First-principles data

We ran rev-vdW-DF2 on NH2NH adsorbed on Ru(0001) precovered with 3.1 Me-amd per nm² (1.59 nm² cell, Me-amd: N,N'-dimethylacetamidinate) and found that its adsorbate net charge from Bader charge analysis is -0.33 e, its work function shift upon adsorption is -0.10 eV and its highest harmonic wavenumber of the adsorbate is 3361 cm-1. We ran rev-vdW-DF2 on Al(CH3)2Cl adsorbed on Al/Sc-terminated Al3Sc(111) precovered with 2.5 (MeCp) per nm² (periodic surface cell of 2.03 square nanometres) (remark: the surface itself rearranges; the layer rearranges into a higher form than its reference, and a lower one may exist; may include a further rebuilding of the surface) and found that its adsorbate net charge from Bader charge analysis is -0.50 e, its work function shift upon adsorption is 0.15 eV and its highest harmonic wavenumber of the adsorbate is 3035 cm-1. We ran rev-vdW-DF2 on SiH(CH3)3 adsorbed on the Mo(110) surface with 2.3 preadsorbed Cp ligands per nm² (periodic surface cell of 1.75 square nanometres) (remark: an adsorbed state may be short-lived) and found that its adsorbate net charge from Bader charge analysis is -0.05 e, its work function shift upon adsorption is -0.12 eV and its highest harmonic wavenumber of the adsorbate is 3023 cm-1.